DFT results

- zinc-blende indium monophosphide in F-43m, complex of interstitial H and a missing In atom (H_i–v_In), charge -2, C3v symmetry, local vibrational mode: the 2nd highest of 3, a bend or wag of H across its bond to P, 2-fold degenerate: RPBE at r2SCAN's lattice harmonic vibrational frequency (64-site supercell, single k-point) 595 cm-1
- bare Cu(111), O atom (bonded to 3 Cu of the surface) of reacted HO2 (split into OH (on Cu) and O (on Cu)), coverage 1.14 per nm²: r2SCAN ΔSCF on r2SCAN+rVV10 geometries (remark: other products may be lower) O 1s BE (vs. E_F, one-point calibration to experiment) 528.65 eV
- the gas-phase dissociative electron attachment e⁻ + S(O)H → SH + O⁻: r2SCAN-D4//ωB97X-D3(BJ) (remark: not checked against measurements) E_th (thermochemical, 0 K) 2.89 eV
- Si(100)-(2×1), with one H on each dimer atom, reaction [C4H9O3P]H* + HfCl4 → [C4H9O3P]HfCl3* + HCl at a full inhibitor layer of butylphosphonic acid (bound by BuPO3H2 + H* → PC4H10O3* + H2; 5.1 per nm²), 1.18 nm² cell: optB88-vdW//r2SCAN+rVV10 (remark: not checked against measurements; a chelated product may be lower) energy of the separated products relative to the separated reactants 1.92 eV
- the gas-phase ion-pair formation e⁻ + i-C4H10 → tBu⁺ + H⁻ + e⁻, parent molecule: isobutane: ωB97M-V//ωB97X-D3(BJ) (remark: not checked against measurements) E_th (thermochemical, 0 K) 9.90 eV
- reaction HCl* → Cl* + H* on Si-terminated tetragonal MoSi2(112) precovered with 3.2 CH per nm², slab area 1.24 × 10⁻¹⁴ cm² per cell: harmonic transition-state theory on r2SCAN+rVV10//rev-vdW-DF2 (remark: the same calculation in rev-vdW-DF2 missed its lab check on clean surfaces' barriers) log10 k_fwd (s⁻¹) at 200 °C 11.5, log10 k_fwd (s⁻¹) at 300 °C 11.5, log10 k_fwd (s⁻¹) at 400 °C 11.5, log10(k_rev/s⁻¹) at 300 °C, per site at unit coverages -7.5
- gaseous CoCl(CO)3⁻, doublet, anion of: tricarbonylchlorocobalt: ωB97X-D3(BJ) distance between Co and Cl 2.292 Å, shortest center-to-ligand Co-C distance 1.796 Å, center-to-ligand d_max(Co–C) 1.817 Å, minimum bond angle θ(C–Co–C) 100 °, maximum C–Co–C valence angle 118 °, C-Co-Cl bond angle (min.) 112 °
- CH3CH2OH* + Br* → CH3CH2O* + HBr* on W(110): r2SCAN+rVV10//rev-vdW-DF2 (remark: not checked against measurements) reaction energy with each species adsorbed separately 1.08 eV
- the aqueous cleavage of the Si-As bond of Si(OH)3-AsH2 (a cluster model of arsenic-doped silicon) by HF2⁻, 3 further explicit waters, etchant at 1 mol/L, associative path: LC-ωPBE-D3(BJ)/SMD//B3LYP-D4 (remark: this method missed its lab check; in ωB97M-V/SMD it lies below a neighboring minimum, so is no barrier from that side) Gibbs energy at 25 °C of the second transition state, where the silicon–arsenic bond breaks, referenced to infinitely separated reactants 49.9 kJ/mol, Gibbs energy ΔG of transition state 3 (hydrogen transfer step) with respect to infinitely separated reactants at 25 °C 22.3 kJ/mol
- aqueous oxidation of the Si-Si bond of SiH(OSiH3)2-SiH3 (a cluster model of silicon's native oxide) by peracetic acid, 3 extra explicit H2O, [etchant] = 1 M, multistep oxidation pathway: ωB97M-V/SMD//B3LYP-D4 (remark: this method missed its lab check) relative Gibbs energy of the pre-reactive complex (25 °C, separated reactants as zero) 28.1 kJ/mol, Gibbs energy change at 25 °C on going from the separated reactants to transition state 1 (Si-O formation accompanied by 2 H transfers) 65.7 kJ/mol, relative Gibbs energy of the intermediate adduct (25 °C, separated reactants taken as zero) 64.4 kJ/mol, ΔG‡ of TS2 measured from the separated reactants at 25 °C (Si–O formation with Si–Si and O–O scission and 2 H transfers) 81.4 kJ/mol, Gibbs free energy of the product complex relative to the separated reactants at 25 °C -532.5 kJ/mol
- sinoite (disilicon dinitride oxide), Ti-for-Si substitution (TiSi), charge -2, spin 1, about C1 symmetry, nucleus: Si with 1 O at 1.64 Å and 3 N at 1.64 to 1.75 Å, 3.31 Å from the atom with the most spin: PBEsol on HSE06 geometries (remark: this charge is never the stable one; the ground state is unsure) local spin population from Voronoi analysis 0.020 electrons
- HfCl4 adsorbed on bare monoclinic ZrO2(001), coverage 0.93 per nm², intact: r2SCAN+rVV10 (remark: partly dissociated, with a bond stretched by over 18%; the surface is metastable, as it has a lower form; a bond of the surface opens) sum of the net atomic Bader charges over the adsorbate -0.14 e, shift in the local vacuum level above the surface upon adsorption 0.91 eV
- amorphous InGaZnO4 of low density (5.53 g/cm³), O atom (bonded to 3 Ga; 2.87 Å from the defect) at an O vacancy (charge +2; the missing O was bonded to 1 In, 1 Ga and 1 Zn; nearest metals Zn at 2.4 Å, In at 2.5 Å, Ga at 2.7 Å, Zn at 3.0 Å and In at 3.2 Å): r2SCAN meta-GGA (remark: such values missed their lab check; a learned potential made the glass) C_Q(¹⁷O) -4.03 MHz, asymmetry parameter of the nuclear quadrupole interaction 0.77
- clean NiAl(110) slab, surface Ni atom (bonded to H, 6 Al and 4 Ni; 0.2 Å below the adsorbate-free surface's top heavy atom; one of 3 alike) beside reacted trisilylamine (split into H7NSi3 (on Al and Ni) and 2 × H (on Ni)), θ = 1.08 nm⁻²: PBEsol ΔSCF on r2SCAN+rVV10 geometries (remark: its lab check passed, but had no case like this; other products may be lower) Ni 2p3/2 BE (vs. E_F, one-point calibration to experiment) 852.81 eV, Ni 2p3/2 binding energy shift relative to the substrate peak -0.06 eV
- amorphous In-Ga oxide (In:Ga = 1:2), O atom (bonded to 2 In and 2 Ga; to 2 In and 1 Ga without the defect; 2.96 Å from the defect) at interstitial H (charge -1; as a hydroxyl; nearest metals Ga at 2.3 Å, Ga at 2.5 Å, In at 2.7 Å, Ga at 2.9 Å and In at 3.1 Å): LAK on r2SCAN geometries (remark: such values missed their lab check; a learned potential made the glass; metals trap two of the electrons, and in HSE06 such forms are almost never as stable as charge +1) C_Q(¹⁷O) 3.16 MHz
- gaseous GeClI3, name: chlorotriiodogermane: ωB97M-V//ωB97X-D3(BJ) I 5p weight in the hole orbital created by vertical ionization 100 %, RMS radius of the orbital vacated by vertical ionization 2.4 Å
- wurtzite GaN with Zn on 16.7% of the cation sites and Nb on 8.33% of the cation sites, stress-free, one quasi-random Ga36Zn8Nb4N48 cell, lowest unconstrained path found for polarization reversal in 48 formula units: r2SCAN+rVV10 V_TS per cation 23.70 Å3, c/a ratio at the transition state 1.625, calculated E_gap (at the transition state) 1.11 eV
- polar orthorhombic (Pca21) ZrO2 with La on 6.25% of the cation sites and compensating vacancies on 1.56% of the O sites, with the dopants filling adjacent cation planes in turn, normal to the polar phase's b axis, stress-free, Zr30La2O63 cell: HSE06 hybrid DFT direction-averaged clamped-strain static permittivity 26.8, ε_aa(0) at fixed strain, a being the long axis 22.5, ε_b at fixed strain (static) 28.2, ε_c at fixed strain (static, polar axis) 29.7
- isolated neutral Cr–Br atom pair, state: lowest found, energy reference: free atoms: scalar-relativistic LDA (remark: not checked against measurements) interaction energy at a separation of 0.25 Å 8836.2 eV, interaction energy at a separation of 0.3 Å 5780.3 eV, interaction energy at a separation of 0.35 Å 3989.5 eV, interaction energy at a separation of 0.4 Å 2709.8 eV, interaction energy at a separation of 0.45 Å 1895.3 eV, interaction energy at a separation of 0.5 Å 1370.2 eV
- Al(111) (clean surface), Cl atom (bonded to Al of the surface) of reacted SiCl4 (split into Cl3Si (on Al) and Cl (on Al)), θ = 0.91 nm⁻²: PBEsol ΔSCF on r2SCAN+rVV10 geometries (remark: its lab check passed, but had no case like this; other products may be lower) Cl 2p3/2 BE (vs. E_F, one-point calibration to experiment) 198.15 eV
- HCl-dosed m-HfO2(-111), initially clean, at an uptake of 1.5 HCl nm⁻², periodic surface cell, 1.31 nm² in area: r2SCAN+rVV10 ΔE_vac vs. the unmodified surface (referenced to the potential deep in the slab) 0.08 eV
- gas-phase reaction In(NMe2)3 + H2S → In(NMe2)2(SH) + HNMe2: transition-state theory on ωB97M-V (remark: not checked against measurements; the reactants first form a complex; the barrier from the reactants' complex may be much higher) log10 of the rate per molecule in s⁻¹ at a co-reactant partial pressure of 100 Pa and 200 °C 4.6, log10 of the rate per molecule in s⁻¹ at a co-reactant partial pressure of 100 Pa and 300 °C 4.2, log10 of the rate per molecule in s⁻¹ at a co-reactant partial pressure of 100 Pa and 400 °C 3.9
- protolytic equilibrium [PdCl2(H2O)2] ⇌ [PdCl2(OH)(H2O)]⁻ + H⁺ in aqueous medium: PBE0-D3(BJ)/SMD//B3LYP-D4 with 12 explicit outer waters (remark: the same calculation in ωB97M-V/SMD missed its lab check; the method's mean absolute error on like measurements is 2.2 log units) −log K_a at 25 °C 4.7
- gas-phase dissociation Si(OMe)3(OPh) → Si(OMe)3 + OPh: ωB97M-V//ωB97X-D3(BJ) (remark: not checked against measurements) bond dissociation energy D_0 4.64 eV
- triclinic ordered Hf0.5Zr0.5O2 in P-1, C-for-Hf substitution (CHf), alloy with ordered site occupancies: G0W0@r2SCAN + r2SCAN relaxation energies (remark: a charge may not be stable; the host's gap may be too narrow; the carriers probably lie mostly on the host's atoms; not converged with the cell's size; not checked against measurements) transition level ε(0/-1) measured from the VBM 4.77 eV
- gaseous TaHCl4⁻, doublet, anion of: tetrachlorohydridotantalum: ωB97X-D3(BJ) distance between Ta and H 1.752 Å, shortest center-to-ligand Ta-Cl distance 2.338 Å, center-to-ligand d_max(Ta–Cl) 2.412 Å, minimum bond angle θ(Cl–Ta–Cl) 90 °, maximum Cl–Ta–Cl valence angle 177 °, Cl-Ta-H bond angle (min.) 89 °
- gas-phase reaction TaCl4(NHEt) → TaHCl4 + HN=CHMe: PBE0-D3(BJ) (remark: not checked against measurements; the saddle lies below the separated products) ΔH‡_298K for a single step 158.1 kJ/mol, one-step activation entropy at 298 K and 1 bar -8 J/(mol K)
- the aqueous cleavage of the P-O bond of [PH(O)2-OCH2CH3]⁻ by OH⁻, 3 further explicit waters, etchant at 1 mol/L, associative path: ωB97M-V/SMD//B3LYP-D4 (remark: this method missed its lab check; continuum solvation is poor at so high a charge) electronic energy ΔE of the prereaction complex referenced to the free reactants -39.7 kJ/mol, ΔE_elec of TS1 (P-O formation) vs. separated reactants 49.2 kJ/mol, electronic energy of the adduct intermediate relative to the separated reactants 43.4 kJ/mol, electronic energy ΔE_el of the second TS (H transfer with rupture of the P–O bond) referenced to the infinitely separated reactants 49.3 kJ/mol, electronic energy ΔE of the product complex referenced to the free reactants -95.3 kJ/mol
- CdF3(H2O)2⁻ (aq), distorted trigonal bipyramidal, singlet: B3LYP-D4/C-PCM with no outer waters harmonic wavenumber of the highest-frequency mode 3827 cm-1
- the gas-phase reaction Co(guan)3 → Co(guan)2 + guan, guan: N,N'-diisopropyl-2-dimethylamidoguanidinato: ωB97M-V//PBE0-D3(BJ) (remark: not checked against measurements; the functionals disagree widely; a ground state's spin is unsure) reaction enthalpy for bond cleavage at 298 K 141.0 kJ/mol, reaction Gibbs free energy at 298 K and 1 bar 54 kJ/mol, reaction Gibbs free energy at 500 K and 1 bar -2 kJ/mol, reaction Gibbs free energy at 700 K and 1 bar -55 kJ/mol
- Al2O3 on InGaZn4O7 (both amorphous), O vacancy with 2 N in place of 2 O beside it (charge +3; spin moment 1 μB; 1.3 Å into the amorphous Al2O3 from the interface; nearest its centre are Al at 1.2 Å, N at 1.6 Å and N at 1.9 Å) in a stack: PBEsol on HSE06 geometries (remark: atoms' shifts narrowly missed their lab check; one small model of the interface; includes a wider rearrangement of the stack; atoms move off their sites) defect-induced initial-state ΔE_B(O 1s) for one atom at a distance of 4.4 Å from the defect center 0.72 eV
- P at the Σ5 (310)[001] symmetric tilt grain boundary in fcc Ir, one solute atom per 0.94 nm²: r2SCAN meta-GGA (remark: this method missed its lab check) E_seg,min (from a bulk Ir substitutional site, negative if bound) -2.36 eV